With ωB97M-V/SMD//B3LYP-D4 with no outer waters, we obtain for the aqueous conversion of [Y(OH)(H2O)7]²⁺ (dodecahedral, singlet) to [Y(OH)(H2O)6]²⁺ (pentagonal bipyramidal, singlet) (balanced by liquid water) (remark: not checked against measurements) a ΔG°(25 °C) of 4.7 kJ/mol. Calculations on the aqueous conversion of [Cd(C2H7NO)(H2O)4]²⁺ (octahedral, singlet, ligand bound by 1 alcohol OH and 1 amine N, protonated at coordinated alcohol O) to [Cd(C2H7NO)(H2O)3]²⁺ (trigonal bipyramidal, singlet, ligand bound by 1 alcohol OH and 1 amine N, protonated at coordinated alcohol O) (balanced by liquid water; ligand, in any protonation state: ethanolamine) with LC-ωPBE-D3(BJ)/SMD//B3LYP-D4 with no outer waters (remark: not checked against measurements) yield a ΔG°(25 °C) of 6.8 kJ/mol. Calculations on the aqueous conversion of [Hf(C6H5O7)(OH)(H2O)3] (distorted capped trigonal prismatic, singlet, ligand bound by 1 alcohol O and 2 carboxyl O, protonated at carboxyl O) to [Hf(C6H6O7)(OH)2(H2O)] (octahedral, singlet, ligand bound by 1 alcohol OH and 2 carboxyl O, protonated at carboxyl O and coordinated alcohol O) (balanced by liquid water; ligand, in any protonation state: citrate) with LC-ωPBE-D3(BJ)/SMD//B3LYP-D4 with no outer waters (remark: not checked against measurements) yield a ΔG°(25 °C) of 1.4 kJ/mol. With PBE0-D3(BJ)/SMD//B3LYP-D4 with no outer waters, we obtain for the aqueous conversion of [As(C2H4NO2)(OH)2] (seesaw, singlet, ligand bound by 1 amine N and 1 carboxyl O) to [AsO(C2H4NO2)] (trigonal pyramidal, singlet, ligand bound by 1 amine N and 1 carboxyl O) (balanced by liquid water; ligand, in any protonation state: glycinate) (remark: not checked against measurements) a ΔG°(25 °C) of 9.8 kJ/mol.